Crystal  Space group  lab value  Functional  Result
TiRuO₄ (100) surface  Cmmm, No. 65  -  r2SCAN  work function φ 5.7 eV
tetragonal thallium monosulfide  I4/mcm, No. 140  density = 7.61 g/cm³ (tetragonal)  r2SCAN+rVV10  theoretical density 7.61 g cm⁻³; energy relative to the most stable decomposition products -1 meV/atom; cohesive energy 3.04 eV atom⁻¹
Zr₁₀Pb₃B₁₆  P3m1, No. 156  -  r2SCAN  elongation of the equilibrium crystal habit 1; Wulff area ratio A_{hkl}/A_total for the dominant form 87 %; surface energy weighted by Wulff facet area fractions 0.48 J/m²
VW  Pm3̄m, No. 221  -  PBEsol  theoretical band-gap energy 0.0 eV
LuCo2Sn  Fm-3m  -  a learned potential, on a structure that the potential relaxed and DFT didn't  MLIP-relaxed volume (no DFT relaxation) 15.70 Å³ per atom; energy of formation ΔE_f from a machine-learned interatomic potential at the geometry optimized with that potential rather than DFT -0.363 eV atom⁻¹; ML-potential decomposition energy (negative if stable, structure relaxed by the potential and not by DFT) 53 meV/atom
orthorhombic zirconium phosphate tungstate  -  Young's modulus = 74 GPa (ceramic, about 97% dense, sintered with MgO additive)  r2SCAN  shear modulus 37 GPa; Young's modulus E 93 GPa
NaTa2N3  P-3m1  -  r2SCAN  volume per atom 11 Å³ per atom
CuPS  Pna2₁, No. 33  -  HSE06  theoretical band-gap energy 1.3 eV